Computed values

Task: estimate the DFT (LDA) result for Ga2InAl3N6 (space group P1).
Answer: mixing enthalpy with respect to Cm AlGaN2 and Cm AlInN2 12.86 meV atom⁻¹

Task: estimate the r2SCAN+rVV10 result for a (11-20)-oriented MoTiN2 surface (space group P-6m2) (film thickness 8.6 Å).
Answer: near-Fermi-level density of states (DOS, window half-width ≈ 0.2 eV) 0.512 states/eV per atom

Q: What does DFT-PBEsol give for a (110)-oriented AgNi surface (space group Pm-3m) (film thickness 4.2 Å)?
A: The near-Fermi-level density of states (DOS, window half-width ≈ 0.2 eV) is 1.665 states/eV per atom and the largest on-site spin moment is 0.504 μB.

Q: What does DFT-PBEsol give for InAlP2 (space group P3m1)?
A: The lattice parameter a is 3.999 Å and the lattice parameter c is 6.585 Å.

Task: estimate the r2SCAN+D3(BJ) result for a sheet of In4Se3S (space group C2/m) (1 layer) (remark: doubtful).
Answer: directionally averaged hole effective mass (harmonic mean) 4.039 m0

Task: estimate the BLYP result for ordered Sc0.25In0.25Ga0.5N (space group Pm).
Answer: calculated widest DOS gap near the Fermi level E_F 1.468 eV and calculated HOMO-LUMO energy gap ΔE_HL 1.468 eV

Task: estimate the RPBE result for a (10-10)-oriented wurtzite gallium monoarsenide surface (film thickness 10.6 Å).
Answer: calculated band gap E_g 1.08 eV
As measured, bulk GaAs (phase not stated) has a band gap of 1.4 eV (cesiated surface).

Task: estimate the DFT-PBE result for the (001) surface of rock-salt CsCl (space group Fm-3m) (13.8 Å film).
Answer: surface energy γ 0.09 J/m^2

Q: What does DFT-HSE06 give for Bi2Te3 (space group R-3m)?
A: The calculated min. direct gap is 0.553 eV.
Experimentally, it has a smallest direct gap of 0.18 eV.

Task: estimate the DFT-r2SCAN result for CuCs2F6 (space group Fm-3m) (remark: doubtful).
Answer: near-Fermi-level density of states (DOS, window half-width ≈ 0.4 eV) 0.311 states/eV per atom and spin polarization ratio near the Fermi energy 99.05 %

Q: What does WC give for a Mn_Si center (next to 4 Ge) in Ge2Si (space group C2/m) (25% Mn doping)?
A: The calculated HOMO-LUMO energy gap ΔE_HL is 0.000 eV.

Q: What does vdW-DF-cx give for NbTiTa2B4 (space group P2/m)?
A: The near-Fermi-level density of states (DOS, window half-width ≈ 0.4 eV) is 0.242 states/eV per atom.

Q: What does PBE+D3(BJ) give for an In_Zn center in zinc tin diarsenide (ZnSnAs2) (space group P-4m2) (1 out of 8)?
A: The calculated HOMO-LUMO energy gap ΔE_HL is 0.000 eV.

Q: What does DFT-PBEsol give for PbSi2Ge3 (space group Imm2)?
A: The lattice parameter a is 4.059 Å, the lattice parameter b is 12.23 Å, the lattice parameter c is 5.824 Å, the calculated density is 5.527 g/cm³, the avg. NN distance r_NN is 2.443 Å and the min. internuclear distance is 2.394 Å.

Task: estimate the DFT-r2SCAN result for a P_As⁰ center (next to 4 Al) in Al2InAs2P (space group P3m1) (periodic cell with 54 atoms).
Answer: average outward breathing displacement of the defect's nearest neighbours -0.059 Å and largest atomic shift in the host crystal 0.062 Å

Task: estimate the DFT-r2SCAN result for a (010)-oriented ordered In0.6Al0.4P0.4As0.6 surface (space group Cm) (film thickness 6.2 Å).
Answer: calculated min. direct gap 1.113 eV

Q: What does SevenNet-l3i5 (machine-learned potential) give for ordered PbS0.5Se0.5 (space group P4/nmm)?
A: The heat of formation is -0.55 eV atom⁻¹.

Task: estimate the DFT-HSE06 result for the (010) facet of chromous fluoride (CrF2) (space group P21/c) (film thickness 11.6 Å).
Answer: valence band maximum below the vacuum level 4.81 eV

Q: What does SevenNet-l3i5 (machine-learned potential) give for Ge3STe2 (space group Cm)?
A: The average volume per atom is 26.2 Å³/atom.

Task: estimate the DFT-PBEsol result for a (010)-oriented ordered In0.5Al0.5N surface (space group Cm) (film thickness 5.0 Å).
Answer: surface energy γ 1.83 J/m^2

Q: What does DFT-PBEsol give for a (110)-oriented ordered PtCd0.5Zn0.5 surface (space group P4/mmm) (film thickness 6.1 Å)?
A: The surface energy γ is 1.56 J/m^2.

Q: What does PBE+D3(BJ) give for NbHfS4 (space group P2/m)?
A: The near-Fermi-level density of states (DOS, window half-width ≈ 0.2 eV) is 0.386 states/eV per atom.

Task: estimate the PBE+D3(BJ) result for alpha-diarsenic tritelluride (remark: doubtful: the gap is so narrow that the bands may be crossed or inverted).
Answer: calculated min. direct gap 0.438 eV
Experimentally, it has a band gap of 1.0 eV (298 K).

Q: What does LAK give for a Ga_Al center (site 1 of 3) in Al6Zn (space group R-3m) (1 out of 24)?
A: The near-Fermi-level density of states (DOS, window half-width ≈ 0.4 eV) is 0.314 states/eV per atom.